DFT results

| Formula | Symmetry | Case | Theory | Remark | Result |
|---|---|---|---|---|---|
| SnGe11 | Pm, No. 6 | neutral Ge monovacancy (site 5 of 11), 24 atoms per supercell | MS-PBEl | - | electronic density of states near the Fermi level (within about 0.4 eV) 0.174 states/eV per atom |
| A15 W3Si | - | Ge at the Si position, with 25% germanium | HSE12+SOC | - | electronic density of states near the Fermi level (within about 0.4 eV) 0.340 states/eV per atom |
| In2Bi2Te5 | P-3m1, No. 164 | Pb at the In position, site fraction 1/8 | LDA | doubtful | electronic density of states near the Fermi level (within about 0.4 eV) 0.355 states/eV per atom |
| TaRuCoZn | F-43m, No. 216 | - | OFR2 | - | electronic density of states near the Fermi level (within about 0.4 eV) 0.268 states/eV per atom |
| BaAg2Sb2 | Cmme, No. 67 | La at the Ba position, site fraction 1/6 | rMS-RPBEl | - | electronic density of states near the Fermi level (within about 0.4 eV) 0.270 states/eV per atom |
| TiMoSn | I4/mmm, No. 139 | - | mBEEF | - | electronic density of states near the Fermi level (within about 0.4 eV) 0.798 states/eV per atom |
| MgAl11N8As4 | P3m1 | middle pair | r2SCAN+D3(BJ)-ATM | - | electronic density of states near the Fermi level (within about 0.4 eV) 0.080 states/eV per atom; energy change ΔE on forming the pair from isolated defects 0.836 eV |
| Pt2CuAl | P4/mmm, No. 123 | Mn at the Al position, site fraction 1/8 | r²SCAN | - | electronic density of states near the Fermi level (within about 0.4 eV) 0.224 states/eV per atom; near-EF spin polarization 5.20 %; total spin magnetic moment of the cell 4.675 μ_B; largest local spin magnetic moment μ_spin 4.172 μ_B |
| VAl12 | Im-3, No. 204 | - | r²SCAN | - | electronic density of states near the Fermi level (within about 0.4 eV) 0.488 states/eV per atom |
| Sc3Pt7Si4 | P-1, No. 2 | neutral antisite Sc on the Pt sublattice (next to 2 Si), 28 atoms per supercell | r2SCAN+D3(BJ)-ATM | - | electronic density of states near the Fermi level (within about 0.4 eV) 0.445 states/eV per atom |
| Cr2Rh3 | I4/mmm, No. 139 | - | HSE06 | - | electronic density of states near the Fermi level (within about 0.4 eV) 0.663 states/eV per atom |
| LiTi3O6 | R3, No. 146 | neutral antisite Li on the Ti sublattice (site 3 of 3), 40 atoms per supercell | mBEEF | - | electronic density of states near the Fermi level (within about 0.4 eV) 0.277 states/eV per atom; near-EF spin polarization 26.84 %; total spin magnetic moment of the cell 0.995 μ_B; largest local spin magnetic moment μ_spin 0.160 μ_B |
| AgCu2GaS4 | Pmn21, No. 31 | Zn at the Ga position, site fraction 1/4 | SG4 | - | electronic density of states near the Fermi level (within about 0.4 eV) 0.678 states/eV per atom |
| YPt6B2 | P-31m, No. 162 | - | GGA-PBEsol | - | electronic density of states near the Fermi level (within about 0.4 eV) 0.314 states/eV per atom |
| Li2NiIn | F-43m, No. 216 | Co at the Ni position, with 25% cobalt | r²SCAN | - | electronic density of states near the Fermi level (within about 0.4 eV) 0.486 states/eV per atom; near-EF spin polarization -5.73 %; total spin magnetic moment of the cell 1.233 μ_B; largest local spin magnetic moment μ_spin 1.771 μ_B |
| marcasite-type RuN2 | - | Bi at the Ru position, site fraction 1/8 | r²SCAN | - | electronic density of states near the Fermi level (within about 0.4 eV) 0.366 states/eV per atom |
| TaMnPt2 | P4/mmm, No. 123 | Nb at the Ta position, site fraction 1/8 | r2SCAN+rVV10 | doubtful: the average over energy may be far from the value at the Fermi level itself, and can even change the other way | electronic density of states near the Fermi level (within about 0.4 eV) 0.380 states/eV per atom; near-EF spin polarization -41.29 % |
| SrRh2Ga2 | Cmme | Al substituting for Ga (4-fold site), 1 in 12 | v2-sregTM | - | electronic density of states near the Fermi level (within about 0.4 eV) 0.410 states/eV per atom |
| Ti2Cr2GaS8 | Imm2, No. 44 | Se at the S position (next to 2 Cr, 1 Ga and 1 Ti), site fraction 1/16 | HSE06 | - | electronic density of states near the Fermi level (within about 0.4 eV) 0.020 states/eV per atom; near-EF spin polarization 92.52 %; total spin magnetic moment of the cell 14 μ_B; largest local spin magnetic moment μ_spin 2.916 μ_B |
| Ta4Ir5Zn | P4/mmm | neutral Zn-on-Ta antisite (site 2 of 2), 40-atom cell | BEEF-vdW | - | electronic density of states near the Fermi level (within about 0.4 eV) 0.643 states/eV per atom |
| HfTiV2Se8 | - | neutral Se vacancy (next to 2 Hf and 1 V) in a sheet, 36-atom cell | GGA-PBEsol | doubtful | electronic density of states near the Fermi level (within about 0.4 eV) 0.488 states/eV per atom; largest local spin magnetic moment μ_spin 1.119 μ_B |
| BaMgZnGa2 | I-4m2, No. 119 | - | MS1 | - | electronic density of states near the Fermi level (within about 0.4 eV) 0.468 states/eV per atom |
| ScIrAu2 | P4/mmm, No. 123 | neutral antisite Ir on the Au sublattice, 32 atoms per supercell | GGA-PBEsol | - | electronic density of states near the Fermi level (within about 0.4 eV) 0.287 states/eV per atom |
| Co4Cu | I4/mmm | - | HSE06 | doubtful: the cells may be in different spin or electronic states, so their differences needn't come from the stated change | electronic density of states near the Fermi level (within about 0.4 eV) 0.431 states/eV per atom; near-EF spin polarization -53.14 %; largest local spin magnetic moment μ_spin 1.987 μ_B |
| Co5Se8 | I-4m2 | neutral Se interstitial, 26-atom cell | HSE06 | - | electronic density of states near the Fermi level (within about 0.4 eV) 0.267 states/eV per atom |
| CrMnFeGa | F-43m, No. 216 | - | GGA-PBEsol | - | electronic density of states near the Fermi level (within about 0.4 eV) 0.988 states/eV per atom |
| Pt5Se8Te2 | P3m1, No. 156 | I at the Se position (site 2 of 8), site fraction 1/32 | OFR2 | - | electronic density of states near the Fermi level (within about 0.4 eV) 0.346 states/eV per atom |
| FeSi2 | P4/mmm | Co substituting for Si, 1 in 16 | r²SCAN | - | electronic density of states near the Fermi level (within about 0.4 eV) 0.302 states/eV per atom; near-EF spin polarization -2.93 %; total spin magnetic moment of the cell 1.248 μ_B; largest local spin magnetic moment μ_spin 1.322 μ_B |
| Mg14MnGa | P-6m2, No. 187 | neutral antisite Mn on the Mg sublattice (next to 12 Mg), 48 atoms per supercell | r2SCAN+rVV10 | - | electronic density of states near the Fermi level (within about 0.4 eV) 0.403 states/eV per atom; near-EF spin polarization -21.69 %; total spin magnetic moment of the cell 16.17 μ_B; largest local spin magnetic moment μ_spin 4.394 μ_B |
| La2Ir3Ni | R-3m, No. 166 | - | r²SCAN | - | electronic density of states near the Fermi level (within about 0.4 eV) 0.645 states/eV per atom |
| Sn2HgS3 | I4/mmm, No. 139 | - | GGA-PBEsol | - | electronic density of states near the Fermi level (within about 0.4 eV) 0.287 states/eV per atom |
| HfNb2C2 | C2/m, No. 12 | - | HSE06 | - | electronic density of states near the Fermi level (within about 0.4 eV) 0.247 states/eV per atom |